Calculated properties

NbMo2SSe5, neutral S-on-Se antisite (site 2 of 5) in a sheet, 27-atom cell by r²SCAN -> thickness between the outermost atoms 3.421 Å, mean radial displacement of the defect's first coordination shell (positive outward) -0.014 Å, largest host-atom relaxation distance 0.052 Å
Ba₂Mg₂Sb₂O [P6₃/mmc], neutral Va_Ba defect (3-fold site), 42-atom cell, from the pure elements by vdW-DF2 (remark: doubtful: it includes the strain energy of another functional's geometry) -> ΔEf 3.8 eV
Hf7TiC8 [C2/m], neutral Ti-on-Hf antisite (site 1 of 4), 32-atom cell by r²SCAN+SOC -> DOS within ~0.4 eV of EF 0.129 states/eV per atom
(101̄0)-oriented InBiO₂ surface [P6₃/mmc], 5.8 Å film by HISS -> calculated band gap 0.0 eV
ilmenite NiTiO₃, Te_Ti defect, 1 in 8 by HSE06 (remark: not the ground state) -> lattice parameter along the a axis 5.090 Å, c 13.73 Å, average of the 6 shortest interatomic distances from the doping site 2.122 Å, ΔV/V (per-atom volumes) 2.300 %
TiPdGe [P6̄2m], Ag_Ge defect (next to 6 Pd and 3 Ti), 1 in 9 by mBEEF (remark: doubtful: it includes the strain energy of another functional's geometry) -> energy of substitution 2.3 eV
Ti₄Mo₃Al₉ [P4/mmm], neutral Va_Ti defect (site 3 of 3), 32-atom cell, from the pure elements by MACE-MPA-0 (machine-learned potential) -> ΔEf 1.7 eV
Sc₂BiSbTe₆ [P1], Cd_Sc defect (site 2 of 2), 1 in 6 by SevenNet-0+D3(BJ) (machine-learned potential) -> energy of substitution 2.5 eV